First-principles data

rev-vdW-DF2 run on monoclinic MnN₂Se₂ (No. 12), two-up, one-down spin sequence finished: DOS within ~0.4 eV of E_F = 0.332 states/eV per atom, spin polarization ratio near the Fermi energy = -17.27 %, maximum site-projected spin moment = 2.734 μB
r²SCAN run on V2Mn3Au (P63/mmc) finished: DOS within ~0.4 eV of E_F = 1.004 states/eV per atom, arithmetic mean of the Voigt and Reuss shear moduli = 90.17 GPa, Young's modulus E in the Hill approximation = 240.5 GPa, single-crystal elastic constant C11 = 386.6 GPa, single-crystal elastic constant C12 = 187.1 GPa, single-crystal elastic constant C13 = 165.7 GPa